DFT results

Formula; Space group; System; experiment; Functional; Remark; Result
NiLu2S4; Fd-3m; -; -; DFT-HSE06; not the ground state; largest local spin magnetic moment μ_spin 1.433 Bohr magnetons
hexagonal gadolinium(III) oxide; P3̄m1; +1.6% biaxial strain in the (11-20) plane; -; PBEsol+SOC; -; "largest local spin magnetic moment μ_spin 6.737 Bohr magnetons; largest absolute orbital contribution to an atom's magnetic moment 0.016 Bohr magnetons"
intermetallic Cr₃Rh₁₃; Amm2; at 16 GPa; -; WC; doubtful; largest local spin magnetic moment μ_spin 1.119 Bohr magnetons
intermetallic LiEuBi; P6₃/mmc; on the lattice of LiBaBi; -; r2SCAN+SOC; -; "largest local spin magnetic moment μ_spin 6.594 Bohr magnetons; largest absolute orbital contribution to an atom's magnetic moment 0.081 Bohr magnetons"
VMo₂TaSe₈ (vanadium molybdenum tantalum selenide); P3m1; +1.5% uniaxial strain along [11-20]; -; HSEsol; -; largest local spin magnetic moment μ_spin 1.315 Bohr magnetons
Na₂MnS₂ (sodium manganese sulfide); Ibam; on the lattice of Na2CoS2; -; HISS; doubtful: it relaxed to a cell whose proportions differ from the given one's by over 8%; largest local spin magnetic moment μ_spin 4.451 Bohr magnetons
Rb2NiF4; I4/mmm; spins parallel; -; DFT-HSE06; -; largest local spin magnetic moment μ_spin 1.807 Bohr magnetons
alpha-O; C2/m; -3% biaxial strain in the (100) plane; -; rVV10+SOC; -; "largest local spin magnetic moment μ_spin 0.809 Bohr magnetons; largest absolute orbital contribution to an atom's magnetic moment 0.001 Bohr magnetons"
cobalt dichloride (CoCl₂); Fm3̄m; -; CoCl2 (rhombohedral, R-3m): ordered moment = 3 μB (for Co, neutron diffraction); DFT (LDA); not the ground state; "largest local spin magnetic moment μ_spin 2.329 Bohr magnetons; energy difference ΔE with respect to the R3̄m phase 364.8 meV/atom"
Cd₂CoHgTe₄ (cadmium cobalt mercury telluride); Pmm2; -; -; DFT-HSE06; -; largest local spin magnetic moment μ_spin 2.516 Bohr magnetons
CdMnTe₂ (cadmium manganese telluride); Cm; -; -; DFT (LDA); -; largest local spin magnetic moment μ_spin 4.108 Bohr magnetons
VW3Se5Te3; P3m1; -; -; HSE12; -; largest local spin magnetic moment μ_spin 1.869 Bohr magnetons
MgLa2MnO6; R-3; -; -; HLE17; -; largest local spin magnetic moment μ_spin 2.954 Bohr magnetons
Mg₃MnO₄ (magnesium manganese oxide); Cmmm; -; -; DFT-HSE06; not the ground state; largest local spin magnetic moment μ_spin 4.401 Bohr magnetons
CaFeBi2O6; R3; -; -; PBEsol+SOC; -; "largest local spin magnetic moment μ_spin 1.624 Bohr magnetons; largest absolute orbital contribution to an atom's magnetic moment 0.006 Bohr magnetons"
Ba₃NiO₄ (barium nickel oxide); R3̄c; -; -; DFT-HSE06; -; largest local spin magnetic moment μ_spin 1.476 Bohr magnetons
VW3Se7Te; P3m1; -; -; SCAN; -; largest local spin magnetic moment μ_spin 1.072 Bohr magnetons
OsHBr₂Cl₄; C2/m; -2% biaxial strain in the (100) plane; -; rev-vdW-DF2; -; "largest local spin magnetic moment μ_spin 1.827 Bohr magnetons; energy relative to the unstrained structure 2.664 meV/atom; average in-plane normal stress (+ tensile, − compressive) -0.773 GPa"
Cu2MnTiS4; Fmm2; on the lattice of Cu2MnZrS4; -; DFT-HSE06; -; largest local spin magnetic moment μ_spin 4.515 Bohr magnetons
K₆TiV₂F₁₈ (potassium titanium vanadium fluoride); P3̄m1; -; -; DFT-r2SCAN; -; largest local spin magnetic moment μ_spin 0.970 Bohr magnetons
Mn₂RuC₆As₆; P3̄1m; -; -; DFT-r2SCAN; not the ground state; largest local spin magnetic moment μ_spin 4.276 Bohr magnetons
La2NiSnO6; P4/mmm; at 4.5 GPa; -; DFT-r2SCAN; -; largest local spin magnetic moment μ_spin 1.670 Bohr magnetons
KRuO3; P21/c; -; -; optB86b-vdW; doubtful; largest local spin magnetic moment μ_spin 0.147 Bohr magnetons
LaCoNb2O7Br; P4/mmm; +0.75% biaxial strain in the (001) plane; -; DFT-HSE06; -; largest local spin magnetic moment μ_spin 2.700 Bohr magnetons